With r²SCAN+rVV10, we obtain for BaAg2 (011) [Imma] grown on MnF2 (101) [P42/mnm] a minimum distance across the interface d_min of 2.64 Å and an interface dipole of -0.994 eV.